DFT results

## diamond cubic Si (Fd-3m), Sc on Si's site, charge -1, no free-carrier scattering, 1e20 defects/cm³
r²SCAN + T-matrix and Boltzmann transport results
remark: this method missed its lab check on dopants that give free carriers; its structure depends on the supercell's size
thermal conductivity (lattice part, 200 K): 90.7 W/m·K
thermal conductivity (lattice part, 400 K): 52.2 W/m·K
thermal conductivity (lattice part, 600 K): 37.8 W/m·K

## β-Si3N4(0001) with mixed OH/NH termination (6.0 and 6.0 groups per nm², respectively), reaction O-H* + Hf(NEtMe)4 → O-Hf(NEtMe)3* + HNEtMe (Hf(NEtMe)4 = tetrakis(ethylmethylamido)hafnium), 1.50 nm² periodic slab, gas held at 10 Pa
transition-state theory on rev-vdW-DF2//r²SCAN+rVV10 results
remark: this method missed its lab check on sticking probabilities; an upper limit; no saddle was found; the slab has a lower form
decadic logarithm of the reaction probability per incident molecule at 250 °C: 0.0

## InGaZnO4 in the amorphous phase, Zn atom (bonded to 4 O; 3.61 Å from the defect) at an O vacancy holding two H (charge 0; as two H on metals; the missing O was bonded to 1 Ga and 2 Zn; nearest metals Zn at 1.5 Å, Zn at 2.7 Å, Zn at 2.8 Å, Zn at 3.5 Å and Ga at 3.5 Å)
LAK on r²SCAN geometries results
remark: such values missed their lab check; a learned potential made the glass; the structure isn't a minimum in HSE06; includes a lasting rearrangement of the glass
⁶⁷Zn quadrupole coupling constant (C_Q): 26.6 MHz

## cubic scandia, F at an interstitial site (F_i)
hybrid DFT (HSE06) results
remark: the guest may have taken a host atom's site
nearest-neighbor F-Sc distance (charge state +3): 2.12 Å
nearest-neighbor F-Sc distance (charge state +2): 2.20 Å
nearest-neighbor F-Sc distance (charge state +1): 2.21 Å